Calculated properties

| crystal | case | method | remark | result |
|---|---|---|---|---|
| iron cluster (n = 2) on a monolayer WS2 support | lowest-energy structure lying parallel to the surface | r²SCAN+rVV10 | - | shortest Fe-Fe bond length in the cluster 2.64 angstrom; d_min to surface S 2.07 angstrom; total Bader charge of the cluster 1.13 e; net Hirshfeld spin moment of the cluster 4.6 Bohr magnetons; E_adh, frozen free-cluster reference (positive = bound) 2.22 eV |
| Fe_4 on clean RuO2(110) | lowest-energy structure lying parallel to the surface | DFT (PBEsol) | the slab's magnetism may be an artefact | shortest Fe-Fe bond length in the cluster 2.22 angstrom; d_min to surface O 1.85 angstrom; total Bader charge of the cluster 2.50 e; net Hirshfeld spin moment of the cluster 11.8 Bohr magnetons; E_adh, frozen free-cluster reference (positive = bound) 10.60 eV |